Computed values

formula & symmetry & system & functional & remark & result \\
\hline
ordered Hf0.25Zr0.5Ti0.25O2 & I-4 & neutral hafnium-on-zirconium antisite defect (8-fold site), 24-atom cell & HSEsol & - & calculated largest eigenvalue gap in the neighborhood of the Fermi level 4.982 eV; calculated occupied-unoccupied gap 4.982 eV \\
ZrSb & - & thin film exposing the (001) face, about 8 Å thick, with Pb for the outermost Sb & r2SCAN & - & work function φ 3.9 eV \\
anticotunnite Cs2Se & - & (001) surface, 16.0 Å film & PBEsol & - & ionisation energy 2.9 eV \\
Cs3RbBr2I2 & R-3m & (10-10) surface, 6.0 Å film & PBE & - & calculated smallest direct gap 3.034 eV \\
InGaAsSb & P3m1 & (11-20) surface, 6.6 Å film & PBEsol & - & ionisation energy 5.0 eV \\
Cd2ZnTe3 & Cm & gallium atom occupying a cadmium lattice site, 1 in 10 & r2SCAN & - & lattice constant a 7.846 Å; cell parameter along the b axis 13.62 Å; unit cell dimension c 4.502 Å; mean distance between the dopant and its 4 nearest neighbours 2.795 Å; per-atom volume change ΔV/V0 0.000 % \\
Ni3AgIn8 & P422 & - & PBE & - & E_f -0.1 eV per atom \\
C & Fd-3m & (110) surface, 8.8 Å film, hydrogen-capped & HSE06@PBE & - & ionisation energy 3.7 eV \\
PbSnSTe & R3m & (11-20) surface, 8.8 Å film & r2SCAN & - & ionisation energy 4.7 eV \\
YInN2 & P4/mmm & (110) surface, 4.8 Å film & r2SCAN & doubtful & DOS near EF (about ±0.2 eV) 0.070 states/eV per atom \\
ZrWO5 & Cc & - & CHGNet 0.3.0+D3(BJ) (machine-learned potential) & - & isotropic shear modulus μ (Hill approximation) 45.25 GPa; Young's modulus (Voigt–Reuss–Hill average) 115.2 GPa; Voigt-Reuss-Hill Poisson ratio ν_VRH 0.273; aggregate compressional wave velocity VP 4.673 km/s; vt (polycrystal) 2.613 km/s; Debye characteristic temperature from elastic data 371.1 K \\
ordered Hf0.5Zr0.5Se0.5S2.5 & Pm & 2D form, 1 layer & HSE06@PBE & doubtful: the step to a band edge, which was taken from another method's bands, may not hold here & conduction band minimum below the vacuum level 4.3 eV \\
GaAl5As6 & Pmm2 & - & PBE & - & calculated largest eigenvalue gap in the neighborhood of the Fermi level 1.413 eV; calculated occupied-unoccupied gap 1.413 eV \\
CsCl-type RuAl & - & platinum atom occupying a ruthenium lattice site, 1 in 16 & r2SCAN & - & substitution energy E_sub -1.5 eV \\
Mo3Ru3Co & R3m & (11-20) surface, 4.0 Å film & PBEsol & - & work function φ 4.2 eV \\
SrI2 & Fm-3m & neutral Sr vacancy, 24-atom cell, Sr-rich & PBE & - & formation energy 6.4 eV \\
ordered MgS0.5Se0.5 & R-3m & - & PBEsol & - & lattice constant a 3.758 Å; unit cell dimension c 36.82 Å; theoretical density 3.533 g/cm³; mean NN distance 2.648 Å; minimum distance between any two atoms 2.622 Å \\
ordered AlP0.5As0.5 & P3m1 & - & r2SCAN & - & calculated largest eigenvalue gap in the neighborhood of the Fermi level 1.689 eV; calculated occupied-unoccupied gap 1.689 eV \\
GaCo & - & (110) film, about 12 Å thick & LDA & - & DOS near EF (about ±0.2 eV) 0.600 states/eV per atom \\
SnSi2Ge3 & Pmn21 & - & PBE & doubtful: the gap is so narrow that the bands may be inverted & electron effective mass 0.02 m0 \\
Ge2SiN4 & Imma & Al substituting for Ge (6-fold site), 1 in 8 & PET-OMat-S (machine-learned potential) & - & substitution energy E_sub -1.7 eV \\
Cd2MgS3 & P3m1 & - & HSE06 & - & calculated largest eigenvalue gap in the neighborhood of the Fermi level 2.693 eV; calculated occupied-unoccupied gap 2.693 eV \\
ordered RbSnCl2.5Br0.5 & Cmmm & - & LDA & - & E_f -1.5 eV per atom \\
Li2ZnSi3 & P3m1 & (11-20) surface, 6.1 Å film & PBEsol & doubtful: it includes the strain energy of another functional's geometry & surface energy σ 0.9 J m-2 \\